Computed values

With DFT-r2SCAN, we obtain for Ba2ZrPbO6 in Fm-3m (+0.75% biaxial strain in the (111) plane) an E$_{strain}$ of 1.226 meV per atom and an average in-plane normal stress (+ tensile, − compressive) of 1.984 GPa.

With DFT (LDA), we obtain for TaMo7 in C2/m (at 8 GPa) a cell volume per atom of 14.8 Å³ per atom.

With DFT-PBE, we obtain for the indium aluminum antimonide In$_6$AlSb$_7$ in Cm (constrained to the Ga$_6$AlSb$_7$ lattice) a conduction-band effective mass of 0.04 m0.

Calculations on the cesium sodium sulfide CsNa$_5$S$_6$ in Amm2 with HSE06@PBE yield a calculated energy gap of 1.84 eV.

Calculations on the tin indium oxide Sn$_3$In$_2$O$_6$ in I4/mmm with DFT-HSE06 yield a calculated energy gap of 0.90 eV.

With vdW-DF-C09, we obtain for I2 Nb1 P2 Sc1 in Pm a hole effective mass m$_h$* harmonically averaged over directions of 0.552 m0.

When unstrained LaAlO3 (perovskite, R-3c) is measured, the band gap is 5.6 eV. With PBE+D3(BJ), we obtain for cubic lanthanum aluminate (+4.5% (111) biaxial strain) a calculated lowest direct bandgap of 3.278 eV.

Calculations on Cd6 Se5 Te1 in Cm (+2.25% biaxial strain parallel to (010), zero out-of-plane strain) with DFT-r2SCAN yield a calculated lowest direct bandgap of 0.641 eV.